Calculated properties

clean GaSb(110), neutral Sn atom on Ga's site, 1.58 nm² cell | RPBE//r2SCAN+rVV10 (remark: r2SCAN+rVV10 missed its lab check) | segregation energy from the sixth atomic layer to the top atomic layer (negative if favourable) -0.66 eV | segregation energy from the sixth atomic layer to the second atomic layer (negative if favourable) -0.14 eV | segregation energy from the sixth atomic layer to the third atomic layer (negative if favourable) -0.04 eV | segregation energy from the sixth atomic layer to the fourth atomic layer (negative if favourable) 0.06 eV